Computed values

When FeTiRuO₆ in P3̄1c is calculated with r2SCAN+U, the V_zz at the Fe nucleus is -0.169 ×10²¹ V/m², the Fe quadrupolar asymmetry parameter η_Q is 0.00, the V_zz at the Ti nucleus is 0.71 ×10²¹ V/m², the Ti quadrupolar asymmetry parameter η_Q is 0.00, the Ti quadrupolar coupling magnitude is 4.24 MHz and the frequency of the uppermost Ti NQR line is 0.908 MHz.
We ran DFT-r2SCAN on Ba₁₃Nb₁₄O₄₂ in P1̄ and found that its average Bader volume per Ba atom is 21.1 Å3, its average Bader volume per Nb atom is 9.9 Å3 and its average Bader volume per O atom is 12.8 Å3.
We ran DFT-r2SCAN on Zr4Os2N in Fd-3m and found that its reflectivity (450 nm) is 52 %, its reflectivity (550 nm) is 57 %, its reflectivity (633 nm) is 55 % and its reflectivity (650 nm) is 56 %.
We ran r2SCAN shifted to the HSE06 gap on Y₃AlO₆ in Cmc2₁ and found that its long-wavelength limit of the optical refractive index n_∞ is 1.87, its high-frequency relative permittivity is 3.50, its real refractive index (589 nm) is 1.90, its zero-frequency electronic birefringence Δn(0) is 0.017, its birefringence (λ = 589 nm) is 0.018 and its reciprocal dispersive power is 50.
We ran r2SCAN+U+rVV10 on CuMn₂O₆ in P3̄1m and found that its reflectivity (450 nm) is 25 %, its reflectivity (550 nm) is 27 %, its reflectivity (633 nm) is 25 % and its reflectivity (650 nm) is 25 %.
In the lab, Ca3SiO5 (R3m) shows a density of 3.22 g/cm³ (rhombohedral). When rhombohedral alite (C3S) is calculated with DFT-r2SCAN, the ρ is 3.13 g cm⁻³.
We ran DFT-r2SCAN on Zr₄TiAg in P4/mmm and found that its average Bader volume per Zr atom is 21.4 Å3, its average Bader volume per Ti atom is 18.4 Å3 and its average Bader volume per Ag atom is 24.4 Å3.
We ran DFT-r2SCAN on CaLa₂Cu in Cmcm and found that its absorption cross section per particle volume (C_abs/V) for a small sphere immersed in water, 400 to 700 nm is 26 μm²/μm³ and its absorption cross section per particle volume (C_abs/V) for a small sphere immersed in water, 700 to 1350 nm is 5.1 μm²/μm³.
We ran DFT-r2SCAN on LiSrHg2F8 in P-1 and found that its magnetic moment per atom is 0.08 μB per atom.
We ran DFT-r2SCAN on HfPd₆Ge in Cmmm and found that its atomic volume is 15.4 A^3/atom.
We ran DFT-r2SCAN on Y₃Rh₂Sn₄ in C2/m and found that its enthalpy of formation is -0.81 eV per atom.
We ran r2SCAN+U on Sr₂Mn(BO₃)₂ in R3̄m and found that its electron DOS mass m_de is 0.52 m₀, its effective density of states at the conduction band edge at 300 K is 9.5e+18 per cm³, its splitting between the lowest CB and the next like-spin CB is 0.94 eV, its m_h* is 2.0 m₀, its density of states effective mass of holes is 3.6 m₀ and its effective density of states at the valence band edge at 300 K is 1.7e+20 per cm³.
When Li₃GaAl₂O₆ in C2/m is calculated with r2SCAN shifted to the HSE06 gap, the refractive index n for 589 nm light polarised normal to (001) is 1.71, the refractive index n_a at 589 nm is 1.75 and the refractive index at 589 nm for light polarized along b is 1.75.
We ran DFT-r2SCAN on Cd₂(HF₂)(PF₆)F₂ in P1̄ and found that its effective electron mass at 4° to the a direction is 0.47 m₀, its effective mass of electrons (26° from the normal to the a–c plane) is 0.55 m₀ and its electron effective mass at 9° from [011̄] is 0.65 m₀.
In the lab, PtGa2 (Fm-3m) shows a band gap of 0 eV (CaF2 type, a metal, no gap). When fluorite-type PtGa₂ is calculated with DFT-r2SCAN, the calculated electronic band gap is 0.00 eV.
When LiRa2AlS4 in P21/m is calculated with r2SCAN+rVV10, the aluminum 3p occupation number per atom is 1.7, the sulfur 3p occupation number per atom is 5.2 and the barycentre of the filled part of the S 3p band referenced to the valence band edge E_v is -1.44 eV.